Computed values

compound, symmetry, method, remark, result
Pd4CoY5, "P4/mmm, #123", PBEsol, -, average DOS within approximately ±0.2 eV of the Fermi level 0.594 states/eV per atom; spin polarization near the Fermi level 5.07 %; largest atomic spin magnetic moment 0.874 μ_B
ordered Sc3Mg0.5Zn0.5N, "R32, #155", LDA, "doubtful: the average over energy may be far from the value at the Fermi level itself, and can even change the other way", average DOS within approximately ±0.2 eV of the Fermi level 1.018 states/eV per atom